Q: What does HSE06@PBE give for a sheet of Bi2Te3 (two layers, parallel, Te over a deeper Te)?
A: The calculated energy band gap is 0.84 eV.

Task: estimate the DFT-PBE result for SnPbSTe (space group Pm) (superlattice with a 1 + 1 repeat).
Answer: highest Gamma-point phonon wavenumber of the calculated cell 178.1 cm⁻¹

Q: What does WC give for WGeSi (space group Cmmm) (remark: doubtful: it includes the strain energy of another functional's geometry)?
A: The ΔHf is -0.18 eV per atom.

Q: What does MACE-MPA-0 (machine-learned potential) give for Al2LaYO6 (space group R-3) (superlattice with a 2 + 2 repeat)?
A: The K0 is 188 GPa.

Q: What does vdW-DF-C09 give for TaNbW4 (space group Cmme) (2 + 2 superlattice)?
A: The DOS near EF (about ±0.4 eV) is 0.495 states/eV per atom.

Q: What does DFT-PBEsol give for Co2NiIrAl4 (space group P4/mmm) (2 + 2 superlattice)?
A: The DOS near EF (about ±0.4 eV) is 0.483 states/eV per atom.

Task: estimate the DFT-PBE result for Nb6IrAu (space group P-4m2) (superlattice with a 2 + 2 repeat).
Answer: crystallographic density Dx 11.17 g/cm³, average nearest-neighbour interatomic distance 2.650 angstrom, lattice parameter a 5.201 angstrom, unit-cell parameter c 10.40 angstrom, average distance from Au to its 12 nearest neighbors 2.926 angstrom and average distance from Ir to its 12 nearest neighbors 2.889 angstrom

Q: What does SevenNet-0 (machine-learned potential) give for aluminum arsenide (AlAs)?
A: The arithmetic mean of the Voigt and Reuss shear moduli is 35.03 GPa, the VRH Young's modulus is 89.87 GPa, the elastic stiffness c11 is 102.6 GPa, the elastic stiffness c12 is 52.13 GPa, the elastic stiffness c44 is 43.61 GPa and the Voigt-Reuss-Hill Poisson ratio ν_VRH is 0.283.
As measured, AlAs (F-43m) has a shear modulus of 42.4 GPa, a Young's modulus of 116 GPa, a C11 of 119 GPa (zincblende, 298 K), a C12 of 57.5 GPa (zincblende), a C44 of 57.2 GPa (zinc blende, 300 K) and a Poisson's ratio of 0.26 (zincblende).